DFT results

formula & space group & method & mixing energy relative to HfZrSi$_2$O$_8$ and TiZrSi$_2$O$_8$ in the I-4 structure [meV atom⁻¹] \\
\hline
HfTiZr2Si4O16 & C2 & DFT-r2SCAN & 3.475 \\